{"formula": "Sr₃Al₂Sb₄", "sg": "No. 12", "xc": "r²SCAN+rVV10", "atomic volume [Å3/atom]": 31.4}
{"formula": "BaRh₂GaGe", "sg": "No. 107", "xc": "r2SCAN meta-GGA", "K_0 [GPa]": 65}
{"formula": "Ni5SnTe2", "sg": "I4/mmm", "xc": "r²SCAN+rVV10", "imaginary dielectric function ε_2 (interband only) at 3 eV": 5.6, "imaginary dielectric function ε_2 (interband only) at 5 eV": 6.6}
{"formula": "Y₃FeSi₃", "sg": "No. 12", "xc": "r2SCAN meta-GGA", "remark": "metallic, and in good metals electrons carry most of the heat", "Pugh's ratio B/G": 1.35, "longitudinal sound velocity v_L [km/s]": 6.17, "shear wave velocity [km/s]": 3.77, "average sound speed v_avg [km/s]": 4.16, "Debye temperature T_D [K]": 455, "amorphous limit of the lattice thermal conductivity [W/mK]": 1.0}